When Nb3SeIBr3Cl3 (space group P3m1, #156) is calculated with r2SCAN+rVV10, the effective mass of conduction electrons within the a–b plane is 7.0 m_0 and the conduction-band effective mass along c is 1.8 m_0.
We ran DFT (r2SCAN) on LaSc3Cu8 (space group P3m1) and found that its bulk resistivity times mean free path along the axis where the product is largest is 28.1 ×10⁻¹⁶ Ω m².